[vdW-DF] orthorhombic Mo₃TaTi(110) surface (Fmm2), 10.4 Å thick (remark: doubtful: it includes the strain energy of another functional's geometry): surface energy = 2.7 J/m²
[mBEEF] tetragonal SrTe₂(100) surface (I4/mcm), 10.4 Å thick (remark: doubtful: it includes the strain energy of another functional's geometry): surface energy = 0.4 J/m²
[r2SCAN+SOC] tetragonal BiF₂Sr₂(101) surface (I4/mmm), 3.9 Å thick: surface energy = 0.6 J/m²
[r2SCAN+D3(BJ)-ATM] Sr2ZnNBi (P21/m), (010) surface, 4.2 Å film: surface energy = 0.7 J/m²
[HSEsol] La2IrPd (P4/mmm), (110) surface, 10.1 Å film (remark: doubtful: it includes the strain energy of another functional's geometry): surface energy = 0.8 J/m²
[DFT-LDA] tetragonal AsNpS(100) surface (P4/nmm), 7.6 Å thick: surface energy = 1.5 J/m²
[DFT (PBEsol)] orthorhombic CuSc₂Y(110) surface (Cmcm), 4.2 Å thick: surface energy = 1.4 J/m²
[DFT (PBEsol)] GaAlBi2 (R3m), (11-20) surface, 9.0 Å film: surface energy = 0.4 J/m²
[DFT (PBEsol)] rhombohedral FGeSr(112̄0) surface (R3̄m), 6.1 Å thick: surface energy = 0.7 J/m²
[BLYP+U] orthorhombic AlO₅Ti₂(001) surface (Cmcm), 4.8 Å thick (remark: doubtful: it includes the strain energy of another functional's geometry): surface energy = 1.3 J/m²
[HSE06 hybrid DFT] Ga3N2P (P3m1), (11-20) surface, 6.8 Å film (remark: doubtful: it includes the strain energy of another functional's geometry): surface energy = 0.7 J/m²
[r2SCAN meta-GGA] hexagonal AlAs₃In₂(101̄0) surface (P6₃mc), 10.9 Å thick: surface energy = 0.5 J/m²
[r2SCAN+SOC] tetragonal Au₄Cu₄Ge(001) surface (I4/mmm), 3.8 Å thick (remark: doubtful: it includes the strain energy of another functional's geometry): surface energy = 1.2 J/m²
[DFT (PBEsol)] ZrNi3Zn2 (P-3m1), (10-10) surface, 10.8 Å film: surface energy = 2.0 J/m²
[r2SCAN meta-GGA] RbHgF2Br (P21/m), (110) surface, 11.7 Å film: surface energy = 0.1 J/m²
[PET-OMat-S (machine-learned potential)] cubic BNb₂Ru₆(111) surface (Fm3̄m), 4.5 Å thick: surface energy = 2.3 J/m²
[r2SCAN meta-GGA] Fe3Co (P4/nmm), (100) surface, 4.2 Å film: surface energy = 2.8 J/m²
[r2SCAN meta-GGA] monoclinic NbTa₃V(010) surface (C2/m), 9.1 Å thick: surface energy = 2.5 J/m²
[r2SCAN+rVV10] rhombohedral BaNi₂Si(112̄0) surface (R3̄m), 12.0 Å thick: surface energy = 1.2 J/m²
[r2SCAN meta-GGA] orthorhombic MoNb₂W₂(010) surface (Fmm2), 9.0 Å thick: surface energy = 2.9 J/m²
[MACE-MPA-0 (machine-learned potential)] rhombohedral AgCrTe₂(112̄0) surface (R3̄m), 5.9 Å thick: surface energy = 0.4 J/m²
[r2SCAN meta-GGA] orthorhombic CuV₃(010) surface (Cmmm), 5.8 Å thick: surface energy = 2.5 J/m²
[HISS] rhombohedral AgPd₂RhSc₄(101̄0) surface (R3̄m), 6.7 Å thick (remark: doubtful: it includes the strain energy of another functional's geometry): surface energy = 1.5 J/m²
[DFT (PBEsol)] triclinic ordered Sr₀.₇Ca₀.₃(001) surface (P1̄), 10.2 Å thick: surface energy = 0.5 J/m²